Simulation summary

Calculations on cubic BN (F-43m) containing 2.7×10²¹ cm⁻³ substitutional Mg on B sites (3.12% site fraction) (periodic array of neutral dopants, at the undoped r2SCAN lattice, no spin-orbit coupling) with TASK on r²SCAN geometries (remark: not checked against measurements; its carriers are neither clearly free nor bound; the valence band edge is ill-defined) yield a theoretical VBM-referenced mean energy of the in-gap impurity band (IB) for minority spin of 0.12 eV, a theoretical low-energy edge of the spin-minority impurity band (IB) in the forbidden gap, measured from the VB top of -0.01 eV, a theoretical E_top − E_VBM of the minority-spin in-gap impurity band of 0.33 eV, an in-gap impurity band (IB) occupancy for minority spin of 55 %, a Mg contribution to the minority-spin impurity band in the band gap of 4 % and a contribution of the atoms neighboring Mg to the minority-spin in-gap impurity band of 39 %.